compound, system, theory, DOS within ~0.2 eV of EF [states/eV per atom]
ReWTe4, sheet, r2SCAN+rVV10, 0.319